{"formula": "amorphous SiO2 with a surface OH density of 4.1 nm⁻²", "case": "Si atom (in C3H7ClSi; bonded to C and Cl, and to 2 O of the surface) of the adsorbed product of the step O-H* + O-Si(nPr)Cl2* → (O)2Si(nPr)Cl* + HCl (earlier: Si(nPr)Cl3 binds at O-H and loses Cl as HCl), coverage 0.69 per nm²", "xc": "HSE06 ΔSCF on r2SCAN+rVV10 geometries", "remark": "its lab check passed, but had no case like this; one small patch, and a learned potential made the glass; the surface is metastable, as it has a lower form; the product may have lower forms", "binding energy Eb of the silicon 2p3/2 level with respect to the vacuum level of the surface without adsorbates (calibrated to one measured line) [eV]": 108.56, "XPS chemical shift of Si 2p3/2 from the substrate component [eV]": -0.35}
{"formula": "Cl-terminated Si(100)-(2×1) (one Cl per dimer atom)", "case": "surface Si atom (bonded to 4 Si and Cl; 2.9 Å below the adsorbate-free surface's top heavy atom) beside intact adsorbed 1,3-dimethylimidazol-2-ylidene, coverage 0.85 per nm²", "xc": "r2SCAN ΔSCF on r2SCAN+rVV10 geometries", "remark": "a bond of the surface opens", "binding energy Eb of the silicon 2p3/2 level with respect to the vacuum level of the surface without adsorbates (calibrated to one measured line) [eV]": 105.30, "XPS chemical shift of Si 2p3/2 from the substrate component [eV]": 0.37, "Si 2p3/2 XPS shift due to initial-state effects, measured from the substrate's own peak [eV]": 0.36, "core-hole screening contribution to the Si 2p3/2 BE shift relative to the substrate signal [eV]": 0.01}
{"formula": "amorphous Si3N4 surface with 4.3 NH2 and 4.3 NH groups per nm²", "case": "surface Si atom (bonded to 4 N, and to O of the adsorbate; 1.7 Å below the adsorbate-free surface's top heavy atom) beside intact adsorbed butanal, coverage 0.86 per nm²", "xc": "r2SCAN ΔSCF on r2SCAN+rVV10 geometries", "remark": "its lab check passed, but had no case like this; one small patch, and a learned potential made the glass; the surface is metastable, as it has a lower form; at best metastable, as a reacted form is lower", "binding energy Eb of the silicon 2p3/2 level with respect to the vacuum level of the surface without adsorbates (calibrated to one measured line) [eV]": 105.45, "XPS chemical shift of Si 2p3/2 from the substrate component [eV]": 0.22, "Si 2p3/2 XPS shift due to initial-state effects, measured from the substrate's own peak [eV]": 0.21, "core-hole screening contribution to the Si 2p3/2 BE shift relative to the substrate signal [eV]": 0.01}
{"formula": "gaseous tetraethoxysilane (Si(OEt)4)", "case": "Si atom (bonded to 4 O), isolated molecule", "xc": "HSE06 ΔSCF on r2SCAN+rVV10 geometries", "Si 2p3/2 CEBE (vs. vacuum, calibrated to one measured line) [eV]": 107.55, "Si 2p3/2 core-level shift with respect to Si bound to 4 H atoms in gaseous SiH4 [eV]": 0.45}
{"formula": "pristine NiSi(010) in the Pnma setting with b as the smallest lattice parameter", "case": "surface Si atom (bonded to 3 Ni, and to F and N of the adsorbate; 0.3 Å above the adsorbate-free surface's top heavy atom) beside reacted NF3 (split into N (on Ni and Si) and 3 × F (on Si)), coverage 0.89 per nm²", "xc": "r2SCAN ΔSCF on r2SCAN+rVV10 geometries", "remark": "its lab check passed, but had no case like this; the thin slab distorts; the surface is metastable, as it has a lower form; other products may be lower", "silicon 2p3/2 electron binding energy below the Fermi level after calibration against a single experimental peak [eV]": 100.52, "XPS chemical shift of Si 2p3/2 from the substrate component [eV]": 0.95, "Si 2p3/2 XPS shift due to initial-state effects, measured from the substrate's own peak [eV]": 0.46, "core-hole screening contribution to the Si 2p3/2 BE shift relative to the substrate signal [eV]": 0.49}
{"formula": "clean C54 TiSi2(001) surface", "case": "surface Si atom (bonded to Si and 4 Ti, and to Ta of the adsorbate; 0.1 Å below the adsorbate-free surface's top heavy atom; one of 2 alike) beside intact adsorbed TaCl5, coverage 0.64 per nm²", "xc": "r2SCAN ΔSCF on r2SCAN+rVV10 geometries", "remark": "its lab check passed, but had no case like this; the thin slab distorts; the surface is metastable, as it has a lower form; at best metastable, as a reacted form is lower", "silicon 2p3/2 electron binding energy below the Fermi level after calibration against a single experimental peak [eV]": 99.00, "XPS chemical shift of Si 2p3/2 from the substrate component [eV]": 0.02, "Si 2p3/2 XPS shift due to initial-state effects, measured from the substrate's own peak [eV]": 0.01, "core-hole screening contribution to the Si 2p3/2 BE shift relative to the substrate signal [eV]": 0.01}
{"formula": "clean Ir(111)", "case": "Si atom (in C3H9Si; bonded to 3 C, and to Ir of the surface) of reacted SiMe3Cl (split into C3H9Si (on Ir) and Cl (on Ir)), coverage 0.98 per nm²", "xc": "RPBE ΔSCF on r2SCAN+rVV10 geometries", "remark": "its lab check passed, but had no case like this; other products may be lower", "silicon 2p3/2 electron binding energy below the Fermi level after calibration against a single experimental peak [eV]": 98.92}
{"formula": "bare (110) face of RuAl", "case": "Si atom (bonded to N and 3 C) of intact adsorbed SiMe3(NMe2), coverage 1.00 per nm²", "xc": "r2SCAN ΔSCF on r2SCAN+rVV10 geometries", "remark": "its lab check passed, but had no case like this; the hole is probably overscreened in this small cell", "silicon 2p3/2 electron binding energy below the Fermi level after calibration against a single experimental peak [eV]": 101.14}
{"formula": "bare cubic TaN(100), distorted", "case": "Si atom (bonded to 3 C and Cl) of intact adsorbed SiMe3Cl, coverage 0.65 per nm²", "xc": "RPBE ΔSCF on r2SCAN+rVV10 geometries", "remark": "its lab check passed, but had no case like this; the thin slab distorts; the surface is metastable, as it has a lower form; the slab is probably too thin, so it may be 0.4 eV off; at best metastable, as a reacted form is lower; the hole is probably overscreened in this small cell", "silicon 2p3/2 electron binding energy below the Fermi level after calibration against a single experimental peak [eV]": 102.30}
{"formula": "bare CoSi2(111), ending in a Si-Co-Si trilayer", "case": "Si atom (in SiH3; bonded to 3 H, and to Co of the surface) of reacted Si2H6 (split into SiH3 (on Co) and SiH3 (on Co and Si)), coverage 0.91 per nm²", "xc": "r2SCAN ΔSCF on r2SCAN+rVV10 geometries", "remark": "its lab check passed, but had no case like this; other products may be lower", "silicon 2p3/2 electron binding energy below the Fermi level after calibration against a single experimental peak [eV]": 99.24, "XPS chemical shift of Si 2p3/2 from the substrate component [eV]": -0.15, "Si 2p3/2 XPS shift due to initial-state effects, measured from the substrate's own peak [eV]": -0.89, "core-hole screening contribution to the Si 2p3/2 BE shift relative to the substrate signal [eV]": 0.74}
{"formula": "hydroxylated α-Al2O3(0001) termination with 15.3 μ-OH/nm²", "case": "Si atom (in C4H12NSi; bonded to N and 2 C, and to O of the surface) of the adsorbed product of the step O-H* + SiMe2(NMe2)2 → O-SiMe2(NMe2)* + HNMe2, coverage 0.73 per nm²", "xc": "HSE06 ΔSCF on r2SCAN+rVV10 geometries", "remark": "its lab check passed, but had no case like this; the product may have lower forms", "binding energy Eb of the silicon 2p3/2 level with respect to the vacuum level of the surface without adsorbates (calibrated to one measured line) [eV]": 105.41}
{"formula": "gaseous octamethylcyclotetrasiloxane (OMCTS)", "case": "Si atom (bonded to 2 O and 2 C; one of 4 alike), isolated molecule", "xc": "r2SCAN ΔSCF on r2SCAN+rVV10 geometries", "Si 2p3/2 CEBE (vs. vacuum, calibrated to one measured line) [eV]": 106.89, "Si 2p3/2 core-level shift with respect to Si bound to 4 H atoms in gaseous SiH4 [eV]": -0.21, "Si 2p3/2 CLS in the initial-state approximation, relative to Si bonded to 4 H in an isolated SiH4 molecule [eV]": 0.25, "core-hole screening part of the Si 2p3/2 CLS relative to Si coordinated to 4 H in an isolated SiH4 molecule [eV]": -0.46}
{"formula": "clean Ru(0001)", "case": "Si atom (in C2H6ClSi; bonded to 2 C and Cl, and to 2 Ru of the surface) of reacted SiMe2Cl2 (split into C2H6ClSi (on Ru) and Cl (on Ru)), coverage 0.99 per nm²", "xc": "RPBE ΔSCF on r2SCAN+rVV10 geometries", "remark": "its lab check passed, but had no case like this; other products may be lower", "silicon 2p3/2 electron binding energy below the Fermi level after calibration against a single experimental peak [eV]": 100.17}
{"formula": "bare MgO(100)", "case": "Si atom (bonded to 2 H and 2 Cl, and to O of the surface) of intact adsorbed SiH2Cl2, coverage 0.71 per nm²", "xc": "PBEsol ΔSCF on r2SCAN+rVV10 geometries", "remark": "its lab check passed, but had no case like this; a bond of the surface opens", "binding energy Eb of the silicon 2p3/2 level with respect to the vacuum level of the surface without adsorbates (calibrated to one measured line) [eV]": 106.18}